{"formula": "4H-SiC", "case": "As_Si-Be_Si complex, 4H polytype, charge 0, spin 1/2, on the hexagonal site of Si and the quasi-cubic site of Si, about C1 symmetry, nucleus: Si with 4 C at 1.86 to 1.90 Å, 1.86 Å from the atom with the most spin, the 2nd highest in isotropic coupling's size of 3 such", "xc": "r²SCAN on HSE06 geometries", "net spin on the atom (in its Voronoi cell) [electrons]": 0.003}
{"formula": "baddeleyite-type HfO2", "case": "Nb_Hf-N_i complex, charge +1, spin 1/2, about C1 symmetry, nucleus: Hf with 6 O at 2.03 to 2.24 Å and 1 N at 2.21 Å, 2.21 Å from the atom with the most spin", "xc": "DD-PBE0 on HSE06 geometries", "remark": "this charge is never the stable one", "net spin on the atom (in its Voronoi cell) [electrons]": 0.002}